First-principles data

Crystal, Symmetry, Case, Functional, Density of states within about 0.2 eV of the Fermi level [states/eV per atom]
Sc8AgGa2(110) surface, C2/m, 13.3-Å-thick slab, DFT (LDA), 1.315